DFT results

HSE06 predicts that a N interstitial defect (Nᵢ) in β-Ga₂O₃ (C2/m) (charge +2, spin 1/2, about C1 symmetry, nucleus: Ga with 4 O at 1.83 to 1.89 Å, 2.86 Å from the atom with the most spin) (remark: the isotropic part lacks core polarization) has a smallest-magnitude principal value of the ⁶⁹Ga hyperfine tensor of -6.47 MHz, a gallium-69 hyperfine parameter along the principal axis of second-strongest coupling of -9.15 MHz and a gallium-69 hyperfine parameter along the principal axis of strongest coupling of -9.61 MHz.
HSE06 predicts that a N antisite on the Ga site (NGa) in GaN (charge +1, spin 1/2, about C3v symmetry, nucleus: Ga with 4 N at 1.87 to 1.96 Å, 3.51 Å from the atom with the most spin, mean of 3 alike) (remark: the isotropic part lacks core polarization) has a smallest-magnitude principal value of the ⁶⁹Ga hyperfine tensor of -27.1 MHz, a gallium-69 hyperfine parameter along the principal axis of second-strongest coupling of -27.6 MHz and a gallium-69 hyperfine parameter along the principal axis of strongest coupling of -29.7 MHz.